Computed values

Crystal & Space group & Case & Method & Remark & Result & experiment \\
\hline
IrMoO5 & Amm2, No. 38 & - & PBEsol & - & distance from oxygen to the furthest atom in its first coordination sphere 2.051 Å & - \\
Mn6ZnGaC2 & P4/mmm, No. 123 & - & MACE-MPA-0 (machine-learned potential) & - & Voigt–Reuss–Hill shear modulus 85.99 GPa; E_Hill 218.2 GPa; elastic stiffness constant C11 275.0 GPa; elastic stiffness constant C12 98.59 GPa; elastic stiffness constant C13 97.63 GPa; elastic stiffness constant C33 275.7 GPa & - \\
Bi5AsSe3Te3 & P3m1, No. 156 & - & SevenNet-0+D3(BJ) (machine-learned potential) & - & ΔH_f -0.22 eV/atom & - \\
Hf2GeSiSe2 & P-4m2 & - & PBEsol & - & elastic stiffness constant C44 92.46 GPa & - \\
CSi3O8 & C2/m, No. 12 & - & WC & doubtful: it includes the strain energy of another functional's geometry & ΔH_f -1.82 eV/atom & - \\
Ga2AlNP2 & Imm2, No. 44 & - & PBE+D3(BJ) & - & lowest zone-centre optic mode frequency (negative when imaginary) 84.94 cm⁻¹ & - \\
W6Mo & Fmmm & - & EAM (force field) & - & bulk modulus K 305 GPa & - \\
TiNbO4 & I-4m2, No. 119 & - & r2SCAN & - & ΔH_f -3.07 eV/atom & - \\
Ge-I & - & - & LAK & without LO-TO splitting & maximum zone-center phonon frequency (no LO-TO splitting) 291 cm⁻¹ & highest zone-centre phonon = 300.7 cm⁻¹ (diamond, single crystal, 298 K, Raman scattering) \\
RbPCrO4 & Pna21, No. 33 & - & PBE+U & - & ΔH_f -2.52 eV/atom & - \\
Sn2Si3Ge5 & C2 & - & PW91+SOC & doubtful & electron effective mass m* 0.12 mₑ & - \\
zinc-blende ZnS & F-43m & +2.4% biaxial strain in the (001) plane, other dimensions held & PBEsol & - & direction-averaged optical dielectric constant 6.104; isotropically averaged refractive index n(λ → ∞) 2.471 & unstrained ZnS (sphalerite, F-43m): refractive index = 2.37 (at 589 nm, mineral); unstrained ZnS (zincblende, F-43m): electronic permittivity = 5 \\
Zr2Ta3C2N3 & I4mm, No. 107 & - & MACE-MPA-0 (machine-learned potential) & - & Voigt–Reuss–Hill shear modulus 111.4 GPa; E_Hill 298.7 GPa; elastic stiffness constant C11 514.7 GPa; elastic stiffness constant C12 282.0 GPa; elastic stiffness constant C13 171.4 GPa; elastic stiffness constant C33 529.8 GPa & - \\
Mg2BVO6 & R3 & - & PET-MAD-S 1.6 (machine-learned potential) & without LO-TO splitting & maximum zone-center phonon frequency (no LO-TO splitting) 1108 cm⁻¹ & - \\
Sc2GaAlO6 & P-6m2 & at 8 GPa & PBE & - & m_h* (harmonic average over directions) 1.091 mₑ & - \\
Li2H2AsCl & Pmm2, No. 25 & - & PET-OMat-S (machine-learned potential) & - & ΔH_f -0.67 eV/atom & - \\